Calculated properties

With r2SCAN+rVV10, we obtain for BiIn2MnSe6 (space group C2/c) an enthalpy of formation of -0.57 eV per atom.
With r2SCAN+U, we obtain for Cr3V(PO4)6 (space group P1) an enthalpy of formation of -2.23 eV per atom.
With r2SCAN meta-GGA, we obtain for CaLa15Y4 (space group P4/mmm) an enthalpy of formation of -0.01 eV per atom.
Calculations on F2NpO3 (space group C2/m) with r2SCAN+rVV10 yield an enthalpy of formation of -2.51 eV per atom.
With r2SCAN+U+rVV10, we obtain for Co(H2PO4)2·2H2O (space group P21/c) an enthalpy of formation of -1.60 eV per atom.
Calculations on CuGdSe3Sr (space group Pnma) with r2SCAN+rVV10 yield an enthalpy of formation of -1.79 eV per atom.
With r2SCAN meta-GGA, we obtain for Nb2W5Mo5 (space group C2/m) an enthalpy of formation of -0.06 eV per atom.
With r2SCAN+rVV10, we obtain for As2PbSe4 (space group R-3m) an enthalpy of formation of -0.22 eV per atom.